DFT results

r2SCAN+rVV10 run on initially bare m-WO3(001) after adsorption of 5.5 HCl/nm², A = 1.08 nm² per surface cell (remark: from a provisional projection) finished: mean H-O ICOHP (added H bonded to 1 O) = -8.09 eV, mean H-O bond order ICOBI (added H bonded to 1 O) = 0.64